Simulation summary

| compound | symmetry | system | method | remark | result |
|---|---|---|---|---|---|
| cubic GaN | F-43m | tensile loading in the [111] direction, uniaxial stress state | HSE06 on r²SCAN geometries | on a coarse k-mesh that may miss the band edges | energy gap Eg at the strain of maximum r2SCAN stress 1.62 eV |
| luzonite-type Ga0.75Al0.25As | - | Sn_Al defect, alloy with an ordered atomic arrangement | r²SCAN with HSE06 band edges | this method missed its lab check | q_max (stable charge states) 1 e; lowest stable net charge 0.00 e |